IrRuPt8Ni2Si8 (space group Pm) by HISS+SOC (remark: doubtful: it includes the strain energy of another functional's geometry) => mixing enthalpy with respect to Amm2 RuPt4NiSi4 and Amm2 IrPt4NiSi4 -0.611 meV/atom